{"compound": "O2 on monolayer platinum supported on palladium (111) at an oxygen coverage of 3/8 monolayer (oxygen placed next to the pair)", "method": "PET-MAD (a learned potential)", "barrier to O2 dissociation [eV]": 0.11, "energy of dissociative adsorption of O2 [eV]": -1.29}
{"compound": "As substituting for Si in plane 5 (site 1, 4 Si neighbors) at the a-Ti0.50Si0.50/Si interface, wide sample 1", "method": "a tunnelling model on r2SCAN (VASP, relaxed)", "log10(ρc [Ω·cm²])": -9.51}
{"compound": "H-decorated Σ11(113) boundary in Rh (interstitial position 1)", "method": "PET-MAD (a learned potential)", "segregation energy normalised per defect [eV]": -0.202, "boundary energy γ [J/m^2]": 0.158, "grain boundary excess volume [Å]": 0.249}
{"compound": "Tl migration along O–Si⁴⁺–O at the Si(001)/SiO2 interface (model A, site 17, Si–O–Si angles 142° and 165°)", "method": "PET-MAD (a learned potential)", "ΔE of the hop [eV]": -2.69, "migration barrier [eV]": 0.418}
{"compound": "oxygen adsorbed on a single atomic layer of rhodium on iridium (111)", "method": "PET-MAD (a learned potential)", "E_ad of O at 1/4 ML coverage [eV]": -2.88, "differential adsorption energy of oxygen on going from 1/4 to 1/2 monolayer [eV]": -2.40, "differential O chemisorption energy (1/2 → 1 ML) [eV]": -1.29, "O–surface stretching frequency at 1/4 ML [1/cm]": 496}
{"compound": "substitutional Sn on Ge site 8 of plane 5, with 1 Ge and 3 Si nearest neighbors, in wide sample 2 of an amorphous Ti0.50(Si,Ge)0.50 contact to Si0.5Ge0.5", "method": "PET-MAD (a learned potential, unrelaxed)", "energy of segregation from the bulk [eV]": -0.0253}
{"compound": "substitutional Sn at the Ge site with 4 Ni and 2 Si neighbours (site 1) in the amorphous layer of the a-Ni0.50(Si,Ge)0.50/Si0.5Ge0.5 contact (sample 2)", "method": "HSE06 + SOC", "energy of segregation from the bulk [eV]": -0.0563, "electron SBH shift [eV]": 0.0315}
{"compound": "Sb for Si in plane 3 (site 1, with 4 Si as neighbours) at a contact of amorphous Co0.50Si0.50 on Si, sample 2", "method": "r2SCAN", "V_doped − V_undoped [Å3]": 7.93, "residual energy E_res after removing the dopant [eV]": 0.00056, "absolute value of the volume change that persists after the dopant is removed [Å3]": 0.43}
{"compound": "a Σ5(210) grain boundary in Cu with S for its tight atom", "method": "r2SCAN", "segregation energy normalised per defect [eV]": -1.27, "grain boundary excess volume [Å]": 1.36, "specific resistance AR [fΩ m²]": 0.8624}
{"compound": "Ga dopant occupying Si site 2 in layer 3 of an amorphous Ti0.50(Si,Ge)0.50 contact to Si0.5Ge0.5 (2 Ge and 2 Si nearest neighbors, sample 12)", "method": "r2SCAN (our DFT code, unrelaxed)", "energy of segregation from the bulk [eV]": -0.0698, "electron SBH shift [eV]": 0.587}
{"compound": "O/Re(0001) adsorption system", "method": "BEEF-vdW (Quantum ESPRESSO, free layers: 2, layers: 4)", "E_ad of O at 1/4 ML coverage [eV]": -3.51, "differential adsorption energy of oxygen on going from 1/4 to 1/2 monolayer [eV]": -3.42, "work-function change Δφ at 1/4 monolayer [eV]": 0.13}
{"compound": "Σ13(134) grain boundary in Ir with C at interstitial site 3, F at the roomy substitutional site and N at the tight substitutional site", "method": "r2SCAN", "segregation energy normalised per defect [eV]": -0.863, "boundary energy γ [J/m^2]": 0.749, "grain boundary excess volume [Å]": 1.15, "specific resistance AR [fΩ m²]": 1.170}
{"compound": "N hopping along Si¹⁺-B(for O)-P(for Si³⁺) at a Si(001)/SiO2 interface, model B (across 31: Si-O-Si 167°) at +8.5% strain with charge +1", "method": "HSE06 (CP2K, on relaxed structures, mesh: 1)", "ΔE of the hop [eV]": -0.819, "migration barrier [eV]": 2.93}
{"compound": "AlH insertion step at the H3Si–NHSiH3 bond", "method": "MP2 (Psi4)", "well depth of the reactant complex [kJ mol⁻¹]": 41.95, "E(TS) − E(separated reactants) for insertion [kJ mol⁻¹]": 35.65, "energy of reaction [kJ mol⁻¹]": -172.48}
{"compound": "H migration along O-Si⁴⁺-O at the Si(001)/SiO2 interface (model B, around site 30, Si-O-Si angles 153° and 157°)", "method": "HSE06 (VASP, on relaxed structures)", "ΔE of the hop [eV]": -0.0179, "migration barrier [eV]": 1.20}
{"compound": "Mo Σ13(320) GB with segregated S (interstitial site 1 and the tight substitutional site) and a host vacancy (loose site)", "method": "PET-MAD (a learned potential)", "segregation energy normalised per defect [eV]": -2.12, "boundary energy γ [J/m^2]": 0.0331, "grain boundary excess volume [Å]": 0.903}